LDA predicts that BiSeBr (space group Pnma) (+0.8% uniaxial strain along [100]) has an E(ε) − E(0) of 0.086 meV/atom and a σ (uniaxial, tension positive) of 0.132 GPa.
r2SCAN predicts that Sr2ZrRuO6 (strontium zirconium ruthenium oxide) (space group I4/m, No. 87) (ε_biax = +3.6% in the (001) plane) has a strain component in the direction normal to (001) of -2.097 %.